r2SCAN gives H on the O site (6-fold site) in orthorhombic CsNaTiO$_3$ in Cmcm (1 in 18) a substitution energy E$_{sub}$ of 5.38 eV.
HSE06 predicts that orthorhombic Ba$_3$CaMg in Cmcm (remark: doubtful: it includes the strain energy of another functional's geometry) has a ΔH$_f$ of 0.03 eV per atom.
r2SCAN gives a neutral Te vacancy (site 2 of 2) in monoclinic In$_5$Te$_6$ in C2/m (33-atom cell) an electronic density of states near the Fermi level (within about 0.4 eV) of 0.279 states/eV per atom.
r2SCAN+D3(BJ) predicts that neutral antisite Si on the Ge sublattice in cubic SnGe$_4$SiN$_8$ in F-43m (28-atom cell, from the pure elements) has a defect formation enthalpy ΔH$_f$ of -2.34 eV.
BEEF-vdW predicts that a neutral Sb vacancy (site 1 of 7) in rhombohedral InAl$_6$Sb$_7$ in R3m (42-atom cell) has a computed HOMO-LUMO energy gap ΔE$_{HL}$ of 0.000 eV.
HSE06 predicts that Pd on the Au site in tetragonal Y$_2$AuZn in P4/mmm (1 in 8) has an electronic density of states near the Fermi level (within about 0.4 eV) of 0.493 states/eV per atom.
PBEsol+D3(BJ) gives In on the Ga site (site 2 of 4) in tetragonal Ga$_7$NAs$_6$ in I-4m2 (1 in 14) (remark: doubtful: it includes the strain energy of another functional's geometry) a substitution energy E$_{sub}$ of 0.52 eV.
r2SCAN+D3(BJ) gives the (100) face of monoclinic Cd$_4$HgO$_5$ in C2/m (19.3 Å film) a surface energy per unit area of 1.79 J/m2.
WC predicts that the (100) surface of CaTaNO2 in I4/mcm (10.9 Å film) (remark: doubtful: it includes the strain energy of another functional's geometry) has a surface energy per unit area of 1.31 J/m2.
HSE06 gives a neutral Ba vacancy in tetragonal BaZn$_3$Ga in I4mm (25-atom cell) an electronic density of states near the Fermi level (within about 0.4 eV) of 0.442 states/eV per atom.
HSE06 gives Ga on the In site in rhombohedral CaInB$_2$O$_6$ in R-3 (1 in 4) a substitution energy E$_{sub}$ of -0.23 eV.
r2SCAN+D3(BJ) gives a sheet of Hf2Zr2SnS10 in C2/m (1 layer) a computed E$_g$ (direct) of 1.750 eV.
r2SCAN predicts that Br on the N site in 2H-aluminium nitride (1 in 36) has a substitution energy E$_{sub}$ of 9.88 eV.
r2SCAN+D3(BJ) predicts that the (10-10) face of rhombohedral SrMg$_2$Ag$_2$Sn$_2$ in R-3m (5.4 Å film) (remark: doubtful: it includes the strain energy of another functional's geometry) has a surface energy per unit area of 1.01 J/m2.
HISS predicts that the (001) face of monoclinic CoCr$_2$Se$_4$ in C2/m (16.3 Å film) (remark: doubtful: this k-mesh is coarse for a metal) has an E$_{vac}$ − E$_F$ of 5.25 eV.
rVV10+SOC gives Zr on the Ca site in tetragonal CaRhAl$_5$ in P4/mmm (1 in 4) an electronic density of states near the Fermi level (within about 0.4 eV) of 0.300 states/eV per atom.
r2SCAN gives the (010) surface of PdNiGe2 in P21/m (5.3 Å film) a surface energy per unit area of 1.30 J/m2.
PET-MAD-S 1.6 (machine-learned potential) gives the (100) face of monoclinic Sc$_3$SiSe in P2$_1$/m (14.9 Å film) a surface energy per unit area of 0.93 J/m2.
HSE06 gives the (110) face of tetragonal Nb$_2$Ru$_3$In in P4/mmm (6.7 Å film) (remark: doubtful: it includes the strain energy of another functional's geometry) a surface energy per unit area of 1.98 J/m2.
HISS predicts that the (001) face of tetragonal NpS$_2$ in P4/nmm (22.4 Å film) (remark: doubtful: this k-mesh is coarse for a metal) has an E$_{vac}$ − E$_F$ of 5.64 eV.
PBEsol gives the (11-20) surface of Ga2Al3As2Sb3 in R3m (6.3 Å film) a surface energy per unit area of 0.63 J/m2.
DD-RSH-CAM gives Re on the Ca site in monoclinic CaGe$_2$O$_5$ (16.7% Re) a computed width of the largest electronic gap close to E$_F$ of 2.313 eV, a computed HOMO-LUMO energy gap ΔE$_{HL}$ of 1.810 eV and a total spin moment per cell of 3 Bohr magnetons.
PBEsol gives I on the Te site in rhombohedral AgInSeTe in R3m (1 in 7) a unit-cell parameter a of 4.428 Å, a unit-cell edge length c of 21.56 Å, a ⟨d$_{NN}$⟩ (dopant site, 4-fold coordination) of 3.146 Å and a volume change per atom of 0.243 %.
r2SCAN gives the (001) surface of Ti5MnPt6 in Immm (11.8 Å film) (remark: doubtful) a magnetization M of 0.57 μB per atom.
rVV10 predicts that an isolated sheet of ilmenite-type SnTiO$_3$ (2 layers) has an ionization energy of 4.89 eV.
r2SCAN predicts that Hg on the In site in cubic InFeF$_3$ in Pm-3m (1 in 8) has a unit-cell parameter a of 4.149 Å, a ⟨d$_{NN}$⟩ (dopant site, 12-fold coordination) of 3.056 Å and a volume change per atom of -0.273 %.
r2SCAN+rVV10 predicts that D024 TiPd$_3$ has an electronic density of states near the Fermi level (within about 0.4 eV) of 0.437 states/eV per atom.
HSE06 predicts that trigonal Ba$_2$Al$_3$GaO$_8$ in P3 (remark: doubtful: the cell and its end members may not have kept one structure) has a mixing energy relative to BaAl$_2$O$_4$ and BaGa$_2$O$_4$ in the P6322 structure of 1.460 meV per atom.
r2SCAN+D3(BJ) gives triclinic Lu$_5$SbTeO$_{12}$ in P1 an atomic volume of 13.0 Å3/atom.
r2SCAN predicts that a (110) slab of IrRh$_4$ (about 8 Å thick ({210} on the underlying cubic axes), with Co for the outermost Rh) has a magnetization M of 0.51 μB per atom.
r2SCAN gives the (101) face of tetragonal Cr$_3$B$_2$ in P4/mbm (7.6 Å film) (remark: doubtful: it includes the strain energy of another functional's geometry) a surface energy per unit area of 3.82 J/m2.
HSE06 gives a neutral Cu vacancy (6-fold site) in orthorhombic YCu$_4$Ga in Cmmm (36-atom cell) an electronic density of states near the Fermi level (within about 0.4 eV) of 0.386 states/eV per atom.